Calculated properties

K₂Hf₂S₅ (C2/c, no. 15); r2SCAN+rVV10; shear modulus 19 GPa; Young's modulus 49 GPa